Simulation summary

| Compound | Theory | Remark | Log10 of an upper bound on the high-pressure rate constant in s⁻¹ (200 °C) | Log10 of an upper bound on the high-pressure rate constant in s⁻¹ (300 °C) | Log10 of an upper bound on the high-pressure rate constant in s⁻¹ (400 °C) |
|---|---|---|---|---|---|
| gas-phase reaction Ti(C5Me5)Cl3 → Ti(C5Me5)Cl2 + Cl | a collision-limit estimate on r2SCAN-D4//PBE0-D3(BJ) | not checked against measurements | -25.9 | -18.4 | -13.1 |